First-principles data

At the RPBE//r²SCAN+rVV10 level, the reaction Si2H6(g) → SiH3* + SiH3* (dissociative adsorption) at the two atoms of one dimer (bare As and bare As) on bare GaAs(001)-c(4×4) (β structure) (dimer in the middle position of its block, in-plane cell area 1.28 nm²) (remark: r2SCAN+rVV10 missed its lab check on barriers) shows an energy barrier measured from the adsorbed state of 1.69 eV, an E_TS − E(separated reactants) of 2.03 eV and an overall energy barrier (largest rise from any state to a later one) of 2.03 eV.
At the ωB97M-V//r²SCAN+rVV10 level, the reaction O-H* + SiH3(nBu) → O-SiH2(nBu)* + H2 (SiH3(nBu) = butylsilane) on amorphous SiO₂ with 4.1 OH/nm² (surface cell area 1.45 nm²) (remark: r2SCAN+rVV10 missed its lab check on barriers; one patch of a glass that a learned potential made; the slab has a lower form) shows a reaction barrier from the adsorbed state of 1.74 eV and an energy of the transition state with respect to the separated reactants of 0.98 eV.
At the r²SCAN+rVV10 level, the reaction C7H5O* + H2O → benzaldehyde + OH* at a full inhibitor layer of benzaldehyde (bound by benzaldehyde → C7H5O* + ½ H2; 2.0 per nm²) on pristine W(110) (surface cell area 1.48 nm²) (remark: this method missed its lab check on layers' densities and losses; includes a rearrangement of the surface) shows a reaction barrier from the adsorbed state of 0.50 eV.
At the r²SCAN+rVV10 level, the etch step (*Ge)GeF3 + H2O(g) → *GeH + GeF3(OH)(g) (H2O breaking the last Ge-Ge back bond; once the site has reacted with 2 HF) on Ge(100)-(2×1):H with one H per dimer atom (cell area 1.28 nm²) (remark: this method missed its lab check on barriers) shows an activation energy E_a with respect to the adsorbed reactant state of 2.14 eV and an energy of the transition state with respect to the infinitely separated reactants of 1.77 eV.
According to r²SCAN+rVV10, the ligand transfer F* + Al(CH3)3 → CH3* + AlF(CH3)2, which hands CH3 to a top Al atom (originally bonded to 2 O and 2 F) on (0001) surface of fluorinated α-Al₂O₃, 10.2 F atoms/nm² (1.37 nm² supercell) (remark: this method missed its lab check on barriers; a higher saddle may lie on the way; the saddle may be that of another motion; the starting site has a lower form) has an energy barrier from the adsorbed state of 0.20 eV, an E_TS − E_separated reactants of -1.30 eV, a backward barrier from the adsorbed product state of 0.34 eV and an overall activation energy with desorption included, taken as the largest climb from any state to a later one of 1.21 eV.
At the rev-vdW-DF2//r²SCAN+rVV10 level, the reaction N-H* + MoCl5 → N-MoCl4* + HCl (first ligand exchange) on β-Si₃N₄(0001) terminated with 6.0 NH₂ and 6.0 NH groups per nm² (1.50 nm² supercell) (remark: r2SCAN+rVV10 missed its lab check on barriers; a lower path may exist) shows an energy barrier measured from the adsorbed state of 0.48 eV, an E_TS − E(separated reactants) of -0.83 eV and an E_a,rev (from an intermediate) of 0.23 eV.
At the r²SCAN+rVV10 level, the reaction O-H* + Ru(acac)2(CO)2 → O-Ru(acac)(CO)2* + Hacac (Ru(acac)2(CO)2 = bis(acetylacetonato)dicarbonylruthenium) on amorphous WO3 with 4.1 OH per nm² (a model of tungsten's native oxide) (1.46 nm² cell) (remark: this method missed its lab check on barriers; a higher saddle may lie on the way; one patch of a glass that a learned potential made; the saddle covers only part of the step) shows a reaction barrier from the adsorbed state of 0.87 eV and an energy of the transition state with respect to the separated reactants of -0.39 eV.
According to HSE06-D3(BJ)//r²SCAN+rVV10 with a ωB97M-V cluster correction, the reaction AlCl3(g) → AlCl2* + Cl* (dissociative adsorption) at the two atoms of one dimer (bare Si and bare Si) on otherwise H-covered Si(001)-2×1 (2.36 nm² cell) (remark: r2SCAN+rVV10 missed its lab check on barriers; the saddle may be that of another motion) has a reaction barrier with respect to the adsorbed initial state of 0.17 eV, a barrier height measured from the separated reactants of -2.22 eV and an activation energy of the backward reaction of 0.02 eV.
At the rev-vdW-DF2//r²SCAN+rVV10 level, the reaction (O)2Zr(NMe2)2* + H2O → (O)2Zr(NMe2)(OH)* + HNMe2 (co-reactant's ligand exchange; following O-H* + Zr(NMe2)4 → O-Zr(NMe2)3* + HNMe2 and then O-H* + O-Zr(NMe2)3* → (O)2Zr(NMe2)2* + HNMe2; the grafted Zr is bonded to four O of the surface) on hydroxylated monoclinic-phase ZrO₂ (1̄11), bridging OH site density 4.5 per nm² (1.33 nm² supercell) (remark: r2SCAN+rVV10 missed its lab check on barriers; a higher saddle may lie on the way; the saddle covers only a later part of the step) shows a barrier height with respect to the start of the path of 0.20 eV, an E_TS − E(separated reactants) of -1.17 eV, an E_a,rev (from an intermediate) of 0.24 eV and an overall reaction barrier, maximum energy rise from any state to a subsequent state, including product desorption of 1.43 eV.
At the rev-vdW-DF2//r²SCAN+rVV10 level, the reaction Ge-H* + HfCl4 → Ge-Cl* + HfHCl3 on Si0.5Ge0.5(100)-(2×1), with one H on each dimer atom (1.22 nm² cell) (remark: r2SCAN+rVV10 missed its lab check on barriers; one random arrangement of the alloy) shows a reaction barrier from the adsorbed state of 1.08 eV and an energy of the transition state with respect to the separated reactants of 0.63 eV.
According to r²SCAN+rVV10, the etch step (*C)3Si(OH) + HF(g) → (*C)3SiF + H2O(g) (HF replacing OH) on (0001) face of 4H-SiC with every outermost silicon atom terminated by a single OH (cell area 0.98 nm²) (remark: this method missed its lab check on barriers; on the hexagonally stacked one of this polytype's two terraces) has an activation energy E_a with respect to the adsorbed reactant state of 1.57 eV, an energy of the transition state with respect to the infinitely separated reactants of 1.03 eV and a backward barrier from the surface-bound products of 1.68 eV.
According to r²SCAN+rVV10, the reaction O-H* + WF6 → O-WF5* + HF (first ligand exchange) on hydroxylated monoclinic HfO2(-111), with 2.3 terminal OH and 2.3 bridging OH per nm² (1.31 nm² cell) (remark: this method missed its lab check on barriers; other bonds change too; the saddle covers only part of the step) has an energy barrier measured from the adsorbed state of 1.05 eV, an E_TS − E(separated reactants) of -1.78 eV and a backward barrier from the adsorbed products of 0.40 eV.
According to rev-vdW-DF2//r²SCAN+rVV10, the reaction Mg(C5H5)2(g) + H* → MgC5H5* + C5H6(g) (exchange with a surface group; the molecule's C atom bonds to the surface group's H atom, and the rest of the molecule stays on the surface) at a surface Ga atom on H-covered Al0.25Ga0.75N(0001) (H on three top atoms in four, 1.04 nm² cell) (remark: not checked against measurements; a higher saddle may lie on the way; a lower path may exist; crowded by its periodic images; one random arrangement of the alloy; other bonds change too) has a barrier height with respect to the start of the path of 0.93 eV, an E_TS − E(separated reactants) of -0.04 eV and a backward barrier from the adsorbed products of 0.16 eV.
At the HSE06-D3(BJ)//r²SCAN+rVV10 level, the reaction H2(g) → H* + H* (dissociative adsorption; H goes to the In adatom and H to the In rest atom) at an adatom and the nearest rest atom (bare In and bare In) on clean InN(0001)-(2×2) with In adatoms (1.30 nm² supercell) (remark: r2SCAN+rVV10 missed its lab check on barriers; the path was followed in a higher electronic state) shows an energy barrier measured from the adsorbed state of 0.65 eV, an E_TS − E(separated reactants) of 0.48 eV, a barrier for the reverse reaction of 1.25 eV and an overall energy barrier (largest rise from any state to a later one) of 0.65 eV.